Simulation summary

RuF4–F bond-breaking step RuF5* → RuF4* + F* on Al-terminated RuAl(100) with 2.8 CH3CH(CH2)CH3 nm⁻² preadsorbed, 1.07 nm² cell
functional: r2SCAN+rVV10//rev-vdW-DF2
remark: the same calculation in rev-vdW-DF2 missed its lab check on clean surfaces' barriers; any barrier to entering the layer is left out
ETS relative to the gas-phase reactant: -8.10 eV

the reaction Rh(C2H4)2(acac)* → Rh(CH3C(O)CHC(CH2)O)(C2H4)2* + H* on Rh(111) precovered with 10.2 O per nm², 1.57 nm² cell, acac: acetylacetonate
functional: optB88-vdW//rev-vdW-DF2
remark: the same calculation in rev-vdW-DF2 missed its lab check on clean surfaces' barriers; any barrier to entering the layer is left out
ETS relative to the gas-phase reactant: -0.49 eV

reaction NiCp(NO)* → Ni(cyclo[CCHCHCHCH])(NO)* + H* on Si-terminated NiSi2(111) precovered with 5.2 I per nm², 1.15 nm² cell
functional: rev-vdW-DF2
remark: this method missed its lab check on clean surfaces' barriers
ETS relative to the gas-phase reactant: 0.57 eV

the reaction Ni(iPr-dad)2* → Ni(iPr-dad)* + iPr-dad* on Ni/Si-terminated NiSi(111) precovered with 3.9 Cl per nm², 1.54 nm² cell, iPr-dad: 1,4-diisopropyl-1,4-diazabutadiene
functional: RPBE//rev-vdW-DF2
remark: the search may have missed a lower arrangement of the layer
ETS relative to the gas-phase reactant: 1.95 eV